Simulation summary

Calculations on a slab model of the monoclinic ZrO2 (-111) surface (P21/c, free-standing, 2 cation layers) (in-plane lattice constants optimized, areas taken before relaxation, unpassivated) with r2SCAN+rVV10 (remark: not checked against measurements) yield an interlayer spacing between cation layers 1 and 2 (numbered from the surface, averaged over both faces) of 3.241 Å.
With r2SCAN+rVV10, we obtain for a slab model of the tetragonal HfO2 (100) surface (P42/nmc, free-standing, 8 cation layers) (Miller indices referred to a 3.6 × 3.6 × 5.2 Å cell, 3 H2O adsorbed per 37 Å² surface cell on each side) (remark: not checked against measurements; it may have no barrier to the lower form; only metastable) an interlayer spacing between cation layers 1 and 2 (numbered from the surface, averaged over both faces) of 1.501 Å, an interlayer spacing between cation layers 2 and 3 (numbered from the surface, averaged over both faces) of 1.979 Å, an interlayer spacing between cation layers 3 and 4 (numbered from the surface, averaged over both faces) of 1.683 Å and an interlayer spacing between cation layers 4 and 5 (numbered from the surface, averaged over both faces) of 1.870 Å.